First-principles data

| formula | case | method | remark | bond dissociation energy at 0 K [eV] |
|---|---|---|---|---|
| cleavage of the TiCl3–NH2 bond in gas-phase TiCl3(NH2) | - | CCSD(T)//ωB97X-D3(BJ) | not checked against measurements; some of this molecule's thresholds have a large triples correction | 3.55 |
| the gas-phase dissociation AlH2F → AlH2 + F | - | PBE0-D3(BJ)//ωB97X-D3(BJ) | not checked against measurements | 6.52 |
| the gas-phase dissociation WClBr4 → WBr4 + Cl | - | PBE0-D3(BJ)//ωB97X-D3(BJ) | not checked against measurements | 2.70 |
| SFCl + F channel of gas-phase SF2Cl dissociation | - | CCSD(T)//ωB97X-D3(BJ) | not checked against measurements | 2.00 |
| BI + F channel of gas-phase BFI dissociation | - | CCSD(T)//ωB97X-D3(BJ) | not checked against measurements | 5.50 |
| Mn(CO)2 + Br channel of gas-phase MnBr(CO)2 dissociation | - | r2SCAN-D4//ωB97X-D3(BJ) | not checked against measurements | 3.26 |
| gas-phase dissociation GaMe(NMe2) → Ga(NMe2) + CH3 | - | B2GP-PLYP-D3(BJ)//ωB97X-D3(BJ) | not checked against measurements | 1.06 |
| the gas-phase dissociation SnOBr → SnO + Br | - | B2GP-PLYP-D3(BJ)//ωB97X-D3(BJ) | not checked against measurements | 1.14 |
| the gas-phase dissociation SiCl2(NMe3) → SiCl(NMe3) + Cl | - | PBE0-D3(BJ)//ωB97X-D3(BJ) | not checked against measurements | 4.37 |
| gas-phase dissociation SnH3(NMe2) → SnH3 + NMe2 | - | CCSD(T)//ωB97X-D3(BJ) | not checked against measurements | 2.63 |
| the gas-phase dissociation ReO2F3 → ReOF3 + O | - | ωB97M-V//ωB97X-D3(BJ) | not checked against measurements | 5.40 |
| SnClI2 + I channel of gas-phase SnClI3 dissociation | - | r2SCAN-D4//ωB97X-D3(BJ) | not checked against measurements | 2.21 |
| separation of gas-phase In(OH2) into neutral In and H2O fragments | - | r2SCAN-D4//ωB97X-D3(BJ) | not checked against measurements | 0.16 |
| gas-phase dissociation SiPhF3 → SiPhF2 + F | - | ωB97M-V//ωB97X-D3(BJ) | not checked against measurements | 7.03 |
| the gas-phase dissociation RhH(CO)2 → RhH(CO) + CO | - | CCSD(T)//ωB97X-D3(BJ) | not checked against measurements | 1.58 |
| gas-phase dissociation MoCp → Mo + Cp | - | r2SCAN-D4//ωB97X-D3(BJ) | not checked against measurements | 2.09 |
| TiFCl + Cl channel of gas-phase TiFCl2 dissociation | - | PBE0-D3(BJ)//ωB97X-D3(BJ) | not checked against measurements | 4.65 |
| the gas-phase dissociation TiCl3(OSiH3) → TiCl3 + SiH3O | - | ωB97M-V//ωB97X-D3(BJ) | not checked against measurements; unsure, as CCSD(T) disagrees | 4.49 |
| gas-phase dissociation BMe2(OtBu) → BMe(OtBu) + CH3 | - | B2GP-PLYP-D3(BJ)//ωB97X-D3(BJ) | not checked against measurements | 4.14 |
| cleavage of the GeH–GeH3 bond in gas-phase GeH(GeH3) | - | ωB97M-V//ωB97X-D3(BJ) | not checked against measurements | 2.27 |
| dissociation of gaseous ZrH into Zr and H atoms | - | CCSD(T)//ωB97X-D3(BJ) | not checked against measurements; a ground state's spin is unsure; an atom's spin-orbit lowering may be too small | 2.35 |
| gas-phase dissociation GeCl2(OtBu) → GeCl(OtBu) + Cl | - | PBE0-D3(BJ)//ωB97X-D3(BJ) | not checked against measurements | 2.00 |
| cleavage of the CF3CF2CH2–OH bond in gas-phase C2F5CH2OH | parent molecule: 2,2,3,3,3-pentafluoro-1-propanol | PBE0-D3(BJ)//ωB97X-D3(BJ) | not checked against measurements | 3.86 |
| gas-phase dissociation EtCOOH → CH3CH2CO + OH | parent molecule: propionic acid | PBE0-D3(BJ)//ωB97X-D3(BJ) | not checked against measurements | 4.61 |
| gas-phase dissociation ZrPhCl3 → ZrPhCl2 + Cl | - | B2GP-PLYP-D3(BJ)//ωB97X-D3(BJ) | not checked against measurements | 5.14 |
| the gas-phase dissociation Sn(NH2)2 → Sn(NH2) + NH2 | - | ωB97M-V//ωB97X-D3(BJ) | not checked against measurements | 3.22 |
| gas-phase dissociation Hf(OiPr)2 → Hf(OiPr) + OiPr | - | r2SCAN-D4//ωB97X-D3(BJ) | not checked against measurements | 4.93 |
| gas-phase dissociation InCpMe → InMe + Cp | - | CCSD(T)//ωB97X-D3(BJ) | not checked against measurements | 1.19 |
| the gas-phase dissociation AuMe2 → AuMe + CH3 | - | B2GP-PLYP-D3(BJ)//ωB97X-D3(BJ) | not checked against measurements | 1.04 |
| dissociation of gaseous PH into P and H atoms | - | ωB97M-V//ωB97X-D3(BJ) | not checked against measurements | 3.10 |
| gas-phase dissociation AlMe(NMe3) → AlMe + NMe3 | - | ωB97M-V//ωB97X-D3(BJ) | not checked against measurements | 0.52 |
| SiHCl + Br channel of gas-phase SiHClBr dissociation | - | CCSD(T)//ωB97X-D3(BJ) | not checked against measurements | 2.58 |